Simulation summary

Calculations on a 2D form of PtLaI (space group P-3m1, No. 164) (2 layers) with LDA+SOC yield an electron affinity of 4.16 eV.

With r2SCAN, we obtain for a neutral As vacancy (site 2 of 2) in Ga4As3Sb (space group Pmm2) (32-atom cell, from the pure elements) a defect formation energy of 3.51 eV.

With PBEsol, we obtain for cesium strontium bromide (space group R-3, No. 148) a volume of 43.4 Å³ per atom.

With r2SCAN, we obtain for Ni7Al3 (space group C2/m) a density of states within about 0.2 eV of the Fermi level of 0.739 states/eV per atom.

With DD-RSH-CAM, we obtain for YGe2TaO8 (space group I-4m2, No. 119) a calculated widest gap near the Fermi level of 6.541 eV and a calculated gap between filled and empty levels of 6.541 eV.

Calculations on OsOF3 (space group Cmcm, No. 63) with rev-vdW-DF2 yield a volume of 11.9 Å³ per atom.

With LAK, we obtain for a neutral barium monovacancy in barium pentatitanate (space group P21/c, No. 14) (68-atom cell) a largest spin moment on one atom of 0.695 μB.

Calculations on CoSnMgF6 (space group P312, No. 149) with PBEsol yield a lowest optical phonon at the zone centre (negative if imaginary) of 92.81 cm⁻¹.

With HSE03, we obtain for a neutral zinc monovacancy in Al2Zn4Ca (space group I4/mmm, No. 139) (28-atom cell) a density of states within about 0.4 eV of the Fermi level of 0.311 states/eV per atom.

Calculations on a substitutional magnesium impurity at the indium site in InZnPd2 (space group P4/mmm, No. 123) (1 in 8) with r2SCAN yield a lattice constant a of 3.037 Å, a lattice constant c of 6.755 Å, a mean distance from the doped site to its 14 nearest neighbours of 2.952 Å and a change in volume per atom of -0.682 %.

Experimentally, Zn2TiO4 (P4322) has a formation enthalpy of -1649.8 kJ/mol (tetragonal, 298 K). With LDA, we obtain for tetragonal dizinc titanate (remark: doubtful: it includes the strain energy of another functional's geometry) an energy of formation of -2.53 eV per atom.

With HSE06, we obtain for HgCd2S2Se(100) (space group Cmc21, No. 36) (12.6 Å film) an electron affinity of 4.34 eV.

With PBEsol, we obtain for a substitutional indium impurity at the zinc site (site 4 of 4) in Zn4Mg4S5Se3 (space group P3m1, No. 156) (1 in 12) (remark: doubtful) a net spin moment of the cell of 0.102 μB and a largest spin moment on one atom of 0.023 μB.

With LDA, we obtain for the (110) surface of MnAl4 (space group I4/m) (4.4 Å film) a work function of 4.21 eV.

With HSE06, we obtain for a neutral zinc monovacancy in InZnAg5 (space group P4/mmm, No. 123) (28-atom cell, from the pure elements) (remark: doubtful: it includes the strain energy of another functional's geometry) a defect formation energy of 0.47 eV.

With HISS, we obtain for Cd3ZnSe2Te2 (space group Amm2) a calculated widest gap near the Fermi level of 1.628 eV and a calculated gap between filled and empty levels of 1.628 eV.

With HSEsol, we obtain for CuNi2(001) (space group C2/c, No. 15) (8.1 Å film) (remark: doubtful: the cells may be in different spin or electronic states, so their differences needn't come from the stated change) a density of states within about 0.2 eV of the Fermi level of 0.224 states/eV per atom, a spin polarisation near the Fermi level of 16.26 % and a largest spin moment on one atom of 0.970 μB.

Calculations on a substitutional gallium impurity at the germanium site in Cd2SrGe2 (space group I4/mmm, No. 139) (1 in 10) with HSE06 yield a substitution energy of -0.38 eV.

With BLYP, we obtain for AlPdMg2 (space group P63/mmc, No. 194) a density of states within about 0.2 eV of the Fermi level of 0.323 states/eV per atom.

Calculations on ordered PbS0.5Te0.5(001) (space group C2/m, No. 12) (7.2 Å film) with r2SCAN yield an ionization potential of 4.09 eV.

Calculations on Cu2Pd4CaSr3Ge6 (space group Cm, No. 8) with rev-vdW-DF2 (remark: doubtful: it includes the strain energy of another functional's geometry) yield an energy of mixing from Ca2Pd2CuGe3 and Sr2Pd2CuGe3 in the Amm2 structure of 1.025 meV/atom.

With mBEEF, we obtain for Ag2In6Sn (space group Cm) a density of states within about 0.4 eV of the Fermi level of 0.397 states/eV per atom.

Calculations on a substitutional aluminum impurity at the germanium site in Ni3CoGeSi3 (space group R3, No. 146) (1 in 4) with r2SCAN+rVV10 yield a density of states within about 0.4 eV of the Fermi level of 0.304 states/eV per atom.

Calculations on Ag2CaGeF8(010) (space group Cmmm, No. 65) (3.8 Å film) with PBEsol yield a surface energy of 0.07 J/m².

Calculations on the (010) surface of V2Ti2O7 (space group P-1) (10.0 Å film) with PBEsol yield a work function of 5.18 eV.

Calculations on ZnCaGe(10-10) (space group P-62m, No. 189) (17.9 Å film) with LDA (remark: doubtful: it includes the strain energy of another functional's geometry) yield a surface energy of 1.19 J/m².

Calculations on Sn4Pt2Rh (space group C2/m, No. 12) with r2SCAN yield a volume of 20.9 Å³ per atom.

Calculations on the (10-10) surface of Sc3CuZn3Si2 (space group P-62m) (16.6 Å film) with HSE06 (remark: doubtful: it includes the strain energy of another functional's geometry) yield a surface energy of 1.75 J/m².

In experiments on undoped YNbO4 (C2/c), the optical gap is 4.4 eV (luminescence excitation spectrum). With vdW-DF2, we obtain for a substitutional aluminum impurity at the niobium site in fergusonite yttrium orthoniobate (space group C2/c, No. 15) (1 in 4) a calculated widest gap near the Fermi level of 3.337 eV and a calculated gap between filled and empty levels of 0.144 eV.

Calculations on a substitutional germanium impurity at the manganese site in GaMn4CuSe8 (space group I-4m2, No. 119) (1 in 8) with PBEsol yield a density of states within about 0.4 eV of the Fermi level of 0.599 states/eV per atom, a spin polarisation near the Fermi level of 2.42 %, a net spin moment of the cell of 24.16 μB and a largest spin moment on one atom of 3.467 μB.

Calculations on a neutral sulfur monovacancy (next to 1 Co and 3 Ni) in Ni4CoFeS8 (space group I-4m2, No. 119) (28-atom cell) with PBEsol yield a density of states within about 0.4 eV of the Fermi level of 0.584 states/eV per atom.

Calculations on a sheet of In2TeSe (space group P-3m1) (2 layers) with TASK yield an electron affinity of 3.93 eV.